Relaxed structures from a DFT study of the reaction O-AlMe(OiPr)* + NH2 → O-AlMe(OCMe2)* + NH3 (hydrogen abstraction by a radical; following O-H* + AlMe2(OiPr) → O-AlMe(OiPr)* + CH4; the grafted Al is bonded to one O and one OH of the surface) on α-cristobalite SiO2(101) with 4.9 single silanols per nm²

They can include metastable forms, forms that only their symmetry keeps from distorting, and reference structures, such as a clean host or a free molecule. Many lattices were held, and may come from another functional. Learned potentials proposed many of the starting structures, and made any amorphous part.

A slab (1 Al, 4 C, 24 H, 65 O and 32 Si atoms, net moment 1 μB), relaxed in r2SCAN+rVV10 with the first 40 atoms held:
126
Lattice="12.8567 0 0 -2.0524 12.6918 0 0 0 25" pbc="T T F"
H 7.08 2.814 6
H 3.353 5.987 6
H -0.375 9.16 6
H 8.755 12.333 6
H 1.73 0.184 6.474
H 10.859 3.357 6.474
H 7.132 6.53 6.474
H 3.405 9.703 6.474
O 5.86 1.102 7.332
O 2.133 4.275 7.332
O 11.262 7.448 7.332
O 7.535 10.621 7.332
Si 6.589 2.542 7.355
Si 2.862 5.715 7.355
Si -0.866 8.888 7.355
Si 8.264 12.061 7.355
Si 2.254 0.294 7.843
O 9.266 0.518 7.774
Si 11.383 3.467 7.843
O 5.539 3.691 7.774
Si 7.656 6.64 7.843
O 1.812 6.864 7.774
Si 3.929 9.813 7.843
O 10.942 10.037 7.774
O 0 2.816 7.898
O 9.129 5.989 7.898
O 5.402 9.162 7.898
O 1.675 12.335 7.898
Si 5.232 0.017 8.345
O 2.383 1.84 8.29
Si 1.505 3.19 8.345
O 11.512 5.013 8.29
Si 10.634 6.363 8.345
O 7.785 8.186 8.29
Si 6.907 9.536 8.345
O 4.058 11.358 8.29
O 7.806 2.577 8.414
O 4.078 5.75 8.414
O 0.351 8.923 8.414
O 9.48 12.096 8.414
Si 9.107 1.719 8.855
O 10.408 2.676 8.868
Si 5.378 4.894 8.856
O 6.682 5.849 8.865
Si 1.65 8.063 8.851
O 2.953 9.021 8.865
Si 10.783 11.237 8.857
O -0.776 12.197 8.864
O 5.218 0.676 9.818
O 1.516 3.842 9.817
O 10.646 7.003 9.825
O 6.936 10.191 9.819
O 1.458 7.462 10.336
O 8.925 1.147 10.362
O 5.192 4.346 10.365
O 10.609 10.653 10.354
O 0.042 2.207 11.248
O 5.453 8.526 11.204
Si 6.252 9.931 11.247
Si 4.521 0.468 11.258
Si 0.831 3.624 11.257
O 9.178 5.357 11.256
Si 9.966 6.775 11.266
O 1.681 11.751 11.258
O 3.554 1.705 11.613
O -0.188 4.841 11.567
O 8.949 7.991 11.585
O 5.218 11.136 11.574
Si 9.395 1.368 11.9
Si 5.642 4.57 11.907
Si 1.917 7.722 11.868
Si 11.075 10.882 11.894
O 3.389 7.113 12.143
O 10.863 0.779 12.186
O 7.109 3.955 12.176
O 2.048 9.294 12.175
O -0.321 10.278 12.189
O -1.679 12.457 12.23
O 5.735 0.483 12.346
O 9.467 2.93 12.285
O 5.773 6.139 12.287
Si 12.422 1.15 12.392
O 1.982 3.67 12.387
Si 8.659 4.324 12.401
O 11.118 6.808 12.402
Si 4.929 7.511 12.366
O 7.393 9.968 12.392
Si 1.236 10.679 12.414
Si -0.406 5.949 12.733
Si 8.728 9.111 12.738
Si 4.986 12.304 12.653
O 8.335 0.544 12.833
Si 3.3 2.813 12.784
O 0.86 6.952 12.825
O 9.991 10.113 12.827
O 4.579 3.811 12.853
O 5.161 8.266 13.802
O 1.61 11.282 13.834
O -0.164 1.811 13.854
O 8.909 5.003 13.862
O -0.751 5.214 14.146
O 4.566 11.519 14.088
H 0.757 1.782 14.163
O 2.932 2.136 14.196
H 9.823 4.967 14.182
H 6.054 8.178 14.168
O 8.369 8.389 14.155
H 4.949 10.631 14.208
H -0.309 4.38 14.34
H 8.768 7.53 14.334
H 3.6 1.543 14.643
H 7.27 1.601 15.022
H 6.175 2.983 14.999
Al 2.827 11.625 15.015
O 4.763 0.643 15.341
C 6.595 2.194 15.647
H 3.403 9.358 16.05
C 5.522 1.358 16.249
H 7.192 2.683 16.42
C 3.128 10.346 16.438
H 2.228 10.199 17.044
H 3.923 10.661 17.121
H 4.065 2.615 17.208
C 4.785 1.815 17.456
H 4.213 0.995 17.9
H 5.468 2.214 18.208

A slab (1 Al, 4 C, 24 H, 65 O and 32 Si atoms, net moment 1 μB), relaxed in r2SCAN+rVV10 with the first 40 atoms held:
126
Lattice="12.8567 0 0 -2.0524 12.6918 0 0 0 25" pbc="T T F"
H 7.08 2.814 6
H 3.353 5.987 6
H -0.375 9.16 6
H 8.755 12.333 6
H 1.73 0.184 6.474
H 10.859 3.357 6.474
H 7.132 6.53 6.474
H 3.405 9.703 6.474
O 5.86 1.102 7.332
O 2.133 4.275 7.332
O 11.262 7.448 7.332
O 7.535 10.621 7.332
Si 6.589 2.542 7.355
Si 2.862 5.715 7.355
Si -0.866 8.888 7.355
Si 8.264 12.061 7.355
Si 2.254 0.294 7.843
O 9.266 0.518 7.774
Si 11.383 3.467 7.843
O 5.539 3.691 7.774
Si 7.656 6.64 7.843
O 1.812 6.864 7.774
Si 3.929 9.813 7.843
O 10.942 10.037 7.774
O 0 2.816 7.898
O 9.129 5.989 7.898
O 5.402 9.162 7.898
O 1.675 12.335 7.898
Si 5.232 0.017 8.345
O 2.383 1.84 8.29
Si 1.505 3.19 8.345
O 11.512 5.013 8.29
Si 10.634 6.363 8.345
O 7.785 8.186 8.29
Si 6.907 9.536 8.345
O 4.058 11.358 8.29
O 7.806 2.577 8.414
O 4.078 5.75 8.414
O 0.351 8.923 8.414
O 9.48 12.096 8.414
Si 9.107 1.721 8.851
O 10.408 2.676 8.868
Si 5.379 4.892 8.852
O 6.68 5.851 8.865
Si 1.65 8.062 8.851
O 2.953 9.019 8.867
Si 10.784 11.237 8.857
O -0.775 12.199 8.865
O 5.225 0.695 9.806
O 1.532 3.834 9.824
O 10.657 7.007 9.823
O 6.877 10.182 9.834
O 5.205 4.306 10.347
O 1.446 7.451 10.331
O 8.93 1.146 10.357
O 10.62 10.659 10.358
Si 4.543 0.455 11.244
O 0.061 2.189 11.241
O 9.163 5.382 11.246
O 1.745 11.715 11.226
Si 0.853 3.604 11.264
Si 9.977 6.785 11.263
O 5.469 8.531 11.311
Si 6.257 9.94 11.304
O 3.537 1.656 11.619
O -0.166 4.817 11.579
O 8.978 8.01 11.587
O 5.226 11.133 11.709
Si 9.426 1.395 11.88
Si 5.666 4.534 11.883
Si 1.932 7.684 11.86
Si -1.748 10.881 11.892
O 3.394 7.045 12.101
O 10.879 0.77 12.167
O 9.531 2.961 12.238
O 7.134 3.914 12.162
O 5.795 6.099 12.242
O 2.078 9.255 12.172
O -0.279 10.282 12.166
O -1.651 12.455 12.244
O 5.76 0.513 12.319
Si 12.436 1.14 12.385
O 1.994 3.626 12.409
Si 8.677 4.326 12.381
O 11.13 6.789 12.398
Si 4.924 7.452 12.402
O 7.449 9.996 12.393
Si 1.285 10.651 12.381
Si -0.396 5.931 12.736
Si 8.766 9.123 12.749
Si 5.018 12.369 12.71
O 8.356 0.632 12.845
Si 3.323 2.776 12.783
O 4.605 3.767 12.829
O 0.871 6.932 12.828
O 10.044 10.11 12.84
O -0.175 1.811 13.85
O 1.676 11.273 13.794
O 8.919 4.982 13.854
O 5.053 8.063 13.897
O -0.751 5.197 14.149
H 0.736 1.764 14.181
O 2.999 2.111 14.215
H 9.842 4.978 14.153
H 5.944 8.22 14.236
O 8.421 8.4 14.164
O 4.671 11.789 14.249
H 6.343 2.332 14.31
H -0.335 4.344 14.322
H 8.777 7.517 14.315
H 3.66 1.531 14.665
H 4.962 12.448 14.944
Al 2.863 11.508 15.015
C 6.313 2.405 15.4
O 4.804 0.521 15.499
H 5.574 3.188 15.637
H 7.284 2.749 15.762
H 3.197 9.156 15.891
C 5.915 1.117 16.036
C 3.139 10.145 16.358
H 4.071 10.28 16.917
H 2.325 10.111 17.09
C 6.116 0.93 17.503
H 7.119 1.236 17.809
H 3.894 12.585 17.804
H 5.396 1.55 18.06
